HSE06 hybrid DFT predicts that platinum replacing silicon in α-quartz silicon(IV) oxide (total magnetic moment 1 μB for q = -3 and 0 μB for q = -4) (remark: one charge is never the lowest (negative U); an unsure charge correction) has a total mass-weighted distortion ΔQ (-3/-4) of 4.41 amu^½ Å and a maximum displacement of any atom between the q = -3 and q = -4 geometries of 0.63 Å.
LAK on r2SCAN geometries predicts that an O atom (bonded to 1 In, 2 Ga and 1 Zn at 1.85 to 2.19 Å) in amorphous indium gallium zinc oxide with an atomic ratio of In:Ga:Zn = 2:1:2 (undefected host, quenched structure no. 1) (remark: such values missed their lab check; a learned potential made the glass) has a ¹⁷O QCC (C_Q) of 2.48 MHz.